Compound, Symmetry, System, experimental value, Functional, Result
In2Sc4O9(0001) slab, No. 165, slab: large, -, the study of adsorption in HSE06 (starting from r²SCAN's structures), F adsorption energy (HSE06) 0.953 eV
trirutile WTaLiO6, -, -, -, HSE06 hybrid DFT, theoretical direct band gap 4.57 eV
Ca3BN3, P4/mmm, -, -, HSE06 hybrid DFT, theoretical VBM–CBM gap 1.31 eV
TlBC4N4(105) slab, No. 88, -, -, r²SCAN+rVV10, surface energy σ 0.24 J m⁻²
AlFeV6(312) slab, No. 200, -, -, r2SCAN meta-GGA, WF 3.91 eV
In4Pt4La3, No. 71, -, -, r2SCAN meta-GGA, magnetization M 0.00 μ_B/atom
Ca6HfO8, Fm-3m, -, -, HSE06 hybrid DFT, theoretical direct band gap 5.85 eV
NbRu2Zn, P4/mmm, -, -, r2SCAN meta-GGA, G 99 GPa; E-modulus 260 GPa
SnCdAg2Te2Se2(001) slab, No. 42, -, -, r2SCAN meta-GGA, surface energy σ 0.22 J m⁻²
Sr2MgN2, I4/mmm, -, -, r2SCAN meta-GGA, theoretical VBM–CBM gap 0.00 eV
SrBiO3, P21/c, -, -, G0W0 with spin-orbit coupling, theoretical VBM–CBM gap 1.21 eV
ZrSeS, No. 156, -, -, r²SCAN+D4, equilibrium crystal shape (ECS) elongation 1; energy of formation for a particle 5 nanometres in size -1.609 eV/atom
double perovskite MnCoNd2O6, -, -, -, r²SCAN+U, G 78 GPa; E-modulus 204 GPa
Li2GeTe3, No. 44, -, -, HSE06 hybrid DFT, theoretical direct band gap 0.73 eV
AgAlTe2, I-42d, -, -, r²SCAN+rVV10, proportion of the equilibrium crystal habit covered by {001} faces 0.0 %
PtZn2Al, P63/mmc, -, -, r2SCAN meta-GGA, magnetization M 0.00 μ_B/atom
Fe4NbTi, No. 164, -, -, GGA-PBEsol, mass density 8.30 g cm⁻³; ΔE vs. competing phases 3 meV per atom; total density of states (TDOS) at E_F 1.27 per eV per atom
Y3AlS6, Cmc21, -, -, r²SCAN+rVV10, E_form -2.15 eV/atom
Bi3SiO7, No. 173, -, -, r2SCAN meta-GGA, atomic volume 13.9 Å3/atom
KIO4, No. 88, -, -, HSE06 hybrid DFT, theoretical VBM–CBM gap 4.59 eV
InCdAsTe, No. 160, -, -, HSE06 hybrid DFT, theoretical direct band gap 0.32 eV; theoretical band-gap energy (incl. SOC) 0.07 eV
NiAsO3, No. 162, -, -, r²SCAN+U+rVV10, atomic volume 12.4 Å3/atom
InTi2N MAX phase(10-10) slab, -, -, -, DFT-LDA, surface energy σ 1.81 J m⁻²
LiCd2InSe4, Pmn21, -, -, r2SCAN meta-GGA, theoretical VBM–CBM gap 1.69 eV
AlN, -, -, "band gap = 6.2 eV (adamantine, 300 K)", DD-RSH-CAM, theoretical VBM–CBM gap 6.47 eV
Sn2Cu4Sr, No. 140, -, -, GGA-PBEsol, bulk modulus K 88 GPa
Ag4NaF5, No. 87, -, -, r2SCAN meta-GGA, bulk modulus K 66 GPa
rhombohedral YOF, R-3m, -, -, r2SCAN meta-GGA, ε_∞ (r2SCAN) 3.24
SnMgF4, No. 5, -, -, G₀W₀@r²SCAN (with r²SCAN's spin-orbit coupling added), theoretical E_g^dir (G0W0+SOC) 6.37 eV; theoretical energy difference between the lowest direct and fundamental quasiparticle gaps (G₀W₀ including spin–orbit coupling) 0.10 eV
Ga2TeSe2, No. 9, -, -, DD-RSH-CAM with spin-orbit coupling, theoretical DD-RSH-CAM minimum direct gap minus fundamental gap 0.00 eV
Ga5Ni2Y, No. 71, -, -, r2SCAN meta-GGA, E_form -0.51 eV/atom
ScSbSe, No. 129, -, -, r2SCAN meta-GGA, atomic volume 24.4 Å3/atom